[PBEsol] monoclinic Pt₃RuSiGe₃ [Pm, No. 6]: mean distance from the Ru site to its 10 nearest neighbours = 2.674 Å
[PBE] monoclinic Pt₂CoRuSi₄ [Pm, No. 6]: mean distance from the Ru site to its 10 nearest neighbours = 2.657 Å